Calculated properties

## indium diffusion along the (11-22)[1-100] symmetric tilt grain boundary in hexagonal close-packed ruthenium
PBEsol results
remark: the same calculation in r2SCAN missed its lab check
E_seg relative to the most stable bulk Ru site (negative = bound): -0.61 eV